Computed values

thallium palladium selenide Tl2PdSe2 (Pbam), (110) face
functional: r²SCAN
work function: 3.62 eV

silver gadolinium telluride AgGdTe2 (P-42_1m), temperature: 300, mass of: Ag, mass: 197.0
functional: Boltzmann equation in PET-OMat, on a structure that the potential relaxed and DFT didn't, with Ag's mass set to 197
mean lattice thermal conductivity at 300 K by the Boltzmann equation in a learned potential, with one element's mass changed: 0.67 W/(m K)
lattice thermal conductivity in its best direction at 300 K by the Boltzmann equation in a learned potential, with one element's mass changed: 0.68 W/(m K)
lattice thermal conductivity in its worst direction at 300 K by the Boltzmann equation in a learned potential, with one element's mass changed: 0.65 W/(m K)
ratio of the best direction's lattice thermal conductivity to the worst's at 300 K by the Boltzmann equation in a learned potential, with one element's mass changed: 1.04
mean lattice thermal conductivity with one isotope of each element at 300 K by the Boltzmann equation in a learned potential, with one element's mass changed: 0.67 W/(m K)
mean width of the phonons, as a share of their frequency, at 300 K by the Boltzmann equation in a learned potential, with one element's mass changed: 6.54 %

ordered Hf0.75Ti0.25C (R-3m)
functional: r²SCAN
magnetic moment: 0.00 μB/atom

chalcopyrite BeSiAs2
functional: r2SCAN+rVV10
volume: 18.8 Å³/atom

LaZn5 (P6/mmm)
functional: r2SCAN with the coupling to phonons
Sommerfeld coefficient γ in r2SCAN, with any correction for spin-orbit coupling: 7.92 mJ/(mol K²)

Ag2GeTe3 (Imm2)
functional: r2SCAN+rVV10
formation energy: -0.04 eV/atom

CaSnTeO6 (P312)
functional: r²SCAN
shear modulus: 55 GPa
Young's modulus: 141 GPa

strontium titanium oxide SrTi4O9 (P4/n)
functional: HSE06
computed least direct gap: 4.69 eV
computed band gap with spin-orbit coupling: 4.68 eV
density: 3.61 g/cm³
energy above competing phases: 103 meV/atom

hafnium indium nitride Hf2InN (P6_3/mmc)
functional: r²SCAN
spin polarisation of the current, negative for the minority spin: 0.00 %
lowest plasma frequency of any direction: 3.75 eV
highest plasma frequency of any direction: 4.23 eV
resistivity times mean free path: 17.3 10⁻¹⁶ Ω m²
resistivity times mean free path, along the best axis: 17.2 10⁻¹⁶ Ω m²
resistivity times mean free path, along the worst axis: 17.6 10⁻¹⁶ Ω m²

silver magnesium aluminum telluride AgMg2AlTe4 (I-42m)
functional: HSE06
volume: 32.3 Å³/atom

lead tin selenide PbSnSe2 (R-3m)
functional: r²SCAN
density: 7.07 g/cm³
energy above competing phases: 29 meV/atom
cohesive energy: 3.32 eV/atom

yttrium copper silicide Y2Cu2Si3 (Cmcm), spin-orbit: if heavy
functional: r²SCAN
logarithmic mean energy of the phonons that couple in r2SCAN, with any correction for spin-orbit coupling: 20.3 meV
product of λ and the phonons' mean square energy: 196 meV²

Tm-Pd-Al compound Tm6Pd2Al (Immm)
functional: r²SCAN
formation energy: -0.59 eV/atom

magnesium beryllium sulfide MgBe2S3 (Cc)
functional: r²SCAN
lattice thermal conductivity in its best direction at 300 K by the Boltzmann equation in r2SCAN: 22.69 W/(m K)

Sr2ZnAl (Amm2), spin-orbit: if heavy
functional: anisotropic Eliashberg theory in r2SCAN
superconducting temperature by anisotropic Eliashberg theory in r2SCAN, with any correction for spin-orbit coupling: 0.0 K

MgSc4S7 (Cm), (010) surface
functional: r2SCAN+rVV10
surface energy: 1.21 J/m2

lithium hafnium selenide LiHf3Se6 (P-3m1), (0001) face
functional: r2SCAN+rVV10
surface energy: 0.17 J/m2

Ti-Ir compound Ti4Ir3 (I4/mmm)
functional: r²SCAN
remark: the magnetic order is undecided
largest atomic moment: 0.17 μB
magnetisation: 0.07 T
size of the spin polarisation at Fermi level: 16 %
lead of parallel spins over the best other order: 1 meV per magnetic atom

Mg2AsN3 (Cmc2_1)
functional: r2SCAN, of the electrons alone, at long wavelengths
birefringence: 0.068
refractive index: 2.098

Fe7Ge4 (Cmcm)
functional: r2SCAN+DMFT at 600 K with a fixed double counting
resistivity's change with a tenth of the assumed scattering rate: 4 %
paramagnet's power factor at 600 K by DMFT: 1.4 μW/(cm K²)
paramagnet's electronic thermal conductivity at 600 K by DMFT: 9.6 W/(m K)

CsTbO2 (P63/mmc)
functional: HSE06
remark: 4f levels left out
computed least direct gap: 4.44 eV
computed band gap with spin-orbit coupling: 4.19 eV

lead lanthanum telluride PbLa2Te4 (I-42d)
functional: r2SCAN+rVV10
shear modulus: 23 GPa
Young's modulus: 60 GPa

gallium bismuth arsenide Ga4Bi3As (P-43m)
functional: r2SCAN+rVV10
remark: without scattering by electrons; metallic, and in good metals electrons carry most of the heat; the lattice part leaves out scattering by electrons, so may be too high
lattice thermal conductivity along a at 300 K by the Boltzmann equation in r2SCAN: 9.40 W/(m K)
lattice thermal conductivity along b at 300 K by the Boltzmann equation in r2SCAN: 9.40 W/(m K)
lattice thermal conductivity along c at 300 K by the Boltzmann equation in r2SCAN: 9.40 W/(m K)
mean lattice thermal conductivity with one isotope of each element at 300 K by the Boltzmann equation in r2SCAN: 9.45 W/(m K)
lattice thermal conductivity in its best direction at 300 K by the Boltzmann equation in r2SCAN: 9.40 W/(m K)

BiInS4 (P2/m)
functional: r2SCAN+rVV10
bulk modulus: 38 GPa

Ag3Hg2In3Te8 (P-4)
functional: r²SCAN
density: 6.30 g/cm³
energy above competing phases: 2 meV/atom
cohesive energy: 2.51 eV/atom

zirconium tantalum carbide ZrTa3C4 (Cmmm), spin-orbit: if heavy
functional: Eliashberg theory (on r2SCAN's linear response, with PBEsol's spin-orbit correction)
superconducting temperature by isotropic Eliashberg theory: 7.8 K
superconducting temperature by anisotropic Eliashberg theory in r2SCAN, with any correction for spin-orbit coupling: 8.0 K
electron-phonon coupling λ: 0.78
logarithmic mean energy of the phonons that couple in r2SCAN, with any correction for spin-orbit coupling: 22.2 meV
Sommerfeld coefficient γ in r2SCAN, with any correction for spin-orbit coupling: 9.49 mJ/(mol K²)
London penetration depth without defects: 40 nm

ordered LiTa0.75Nb0.25O3 (R3)
functional: HSE06
electronic permittivity: 4.39
lowest optical vibration at Γ: 120 cm⁻¹
highest vibration at Γ, with the longitudinal shift: 929 cm⁻¹

Ta-W compound Ta5W3 (P4/mmm)
functional: r2SCAN, for the best-conducting or the mean polarisation
remark: above a zero of ε1 at 1.68 eV that is too damped to count
energy of the lowest plasmon for the best-conducting or the mean polarisation: 23.92 eV

ordered InAs0.25P0.75 (Amm2)
functional: r2SCANh
formation energy: -0.40 eV/atom

Ba3Lu2O5Te (P4/mmm)
functional: r²SCAN
magnetic moment: 0.00 μB/atom

cesium lanthanum bismuth oxide Cs3LaBi2O6 (P-3m1)
functional: r2SCAN+rVV10
volume: 23.5 Å³/atom

gallium chromium oxide GaCrO3 (C2/c)
functional: r2SCAN+U
largest atomic moment: 2.44 μB
magnetisation: 0.00 T
lead of parallel spins over the best other order: -6 meV per magnetic atom